First-principles data

a mean-field microkinetic model on RPBE//rev-vdW-DF2 (worse than guessing on published processes) run on thermal ALD growth of Mo on the Mo(110) surface by alternating pulses of (η5-C5H5)Mo(CO)2(NO) and N₂H₄, doses: 10 Pa for 2 s then 100 Pa for 10 s, with 5 s purges (remark: this model missed its lab check; the model has no sink for the precursor's carbon, so any that stays limits growth; saturation is unsure, as dense layers rebuild the surface; no growth of Mo, with solid MoN favoured; that may be false, as this functional puts deposition too far uphill) finished: net areal density of Mo atoms added per cycle at 100 °C = 0.00 atoms/nm²